First-principles data

the gas-phase dissociative electron attachment e⁻ + W(CO)4(NMe3) → W(CO)4⁻ + NMe3 was studied in B2GP-PLYP-D3(BJ)//ωB97X-D3(BJ) (remark: not checked against measurements), where its thermochemical threshold energy at 0 K equals -0.03 eV.